hybrid DFT (HSE06) predicts that Cs3SbO4 (I-43m) has a theoretical minimum vertical gap between the valence and conduction bands of 4.61 eV.
hybrid DFT (HSE06) gives CaZr(BO3)2 (R-3) a theoretical minimum vertical gap between the valence and conduction bands of 6.32 eV.